First-principles data

Crystal; System; Theory; Remark; Reaction energy per cell of the bare film taking up H₂O (negative when exothermic) [eV]
free-standing (011) slab of polar orthorhombic (Pca21) HfO₂ with 12 cation layers; polar c axis, 37 Å² surface cell with 3 H₂O adsorbed per face and 1 H⁺ moved from the P+ face to the P− face; r2SCAN on r2SCAN+rVV10 geometries; "not checked against measurements; the bare film is only metastable"; -10.212